First-principles data

a Ga vacancy near the interface of SiO2 on the polar faces of Al0.25Ga0.75N, 0.8 Å into the Al0.25Ga0.75N from interface 1, the metal face, (0001), of Al0.25Ga0.75N against SiO2, at a site bonded to 3 N + 1 O
functional: HSE06
remark: one site in one model; a metastable level; includes a wider rearrangement of the stack; not converged with the cell's size; this method missed its lab check
ε_vert(0→-1) − E_VBM(Al0.25Ga0.75N): 3.00 eV
relaxation energy after the vertical transition from charge 0 to -1: 0.86 eV
ε_vert(-1→0) − E_VBM(Al0.25Ga0.75N): 1.33 eV
relaxation energy after the vertical transition from charge -1 to 0: 0.81 eV
mass-weighted structural difference between the equilibrium geometries in charge states 0 and -1: 2.3 amu^½ Å